compound  symmetry  case  theory  remark  result
ordered Hf0.5Zr0.5O2  Pc  Ge_Hf, net spin 0 μB at charge 0 and 1 μB at charge -1  DFT (r2SCAN)  one charge is never the lowest (negative U); such energies were too low in their lab check  E_opt (vertical), electron photoionization to the conduction band from charge -1 2.76 eV
4H-silicon carbide  P63mc  Cl_C-H_i complex, on the hexagonal site of C, net spin 0 μB at charge 0 and 1 μB at charge -1  hybrid DFT (HSE06)  a lower electronic state was found; depends on the cell's size; such energies were too low in their lab check  E_opt (vertical), electron photoionization to the conduction band from charge -1 0.74 eV; vertical emission energy for radiative hole capture at charge state -1 2.40 eV
alpha-Al2O3  R-3c  Y on Al's site next to a vacancy of O, net spin 1 μB at charge -1 and 0 μB at charge -2  DFT (r2SCAN)  the spin is unsure; a lower electronic state was found; such energies were too low in their lab check  E_opt (vertical), electron photoionization to the conduction band from charge -2 1.20 eV; vertical emission energy for radiative hole capture at charge state -2 5.95 eV
rock salt magnesia  -  Re_Mg, net spin 1 μB at charge 0 and 0 μB at charge -1  DFT (r2SCAN)  such energies were too low in their lab check  E_opt (vertical), electron photoionization to the conduction band from charge -1 2.07 eV; vertical emission energy for radiative hole capture at charge state -1 3.62 eV
B4 zinc(II) oxide  -  Cu_Zn-Va_O complex, net spin 1 μB at charge 0 and 0 μB at charge -1  DFT (r2SCAN)  one charge is never the lowest (negative U); such energies were too low in their lab check  E_opt (vertical), electron photoionization to the conduction band from charge -1 1.04 eV; vertical emission energy for radiative hole capture at charge state -1 0.22 eV
zinc blende gallium(III) arsenide  F-43m  Zn_Ga-Va_As complex, net spin 1 μB at charge -1 and 0 μB at charge -2  DFT (r2SCAN)  one charge is never the lowest (negative U); such energies were too low in their lab check  E_opt (vertical), electron photoionization to the conduction band from charge -2 0.45 eV; vertical emission energy for radiative hole capture at charge state -2 0.51 eV
β-gallia  C2/m  Va_Ga-H_i complex, on the Ga site with 4 O neighbours at a mean 1.84 Å, net spin 2 μB at charge 0 and 1 μB at charge -1, in a metastable form at charge 0  DFT (r2SCAN)  one charge is never the lowest (negative U); the spin is unsure; the host also self-traps holes; such energies were too low in their lab check  Franck-Condon photoionization energy for hole release from charge 0 1.40 eV
hexagonal lanthanum(III) oxide  P-3m1  Ge_La, net spin 0 μB at charge +1 and 1 μB at charge 0  DFT (r2SCAN)  one charge is never the lowest (negative U); such energies were too low in their lab check  E_opt (vertical), electron photoionization to the conduction band from charge 0 2.90 eV